r2SCAN+rVV10 gives BeAu2O3(OH)F (Cmcm) a calculated least direct gap of 1.80 eV.
r²SCAN predicts that the (100) surface of Ba2SrVO4N (P21/c) has an adsorption energy of whole H2 in r2SCAN of -0.11 eV.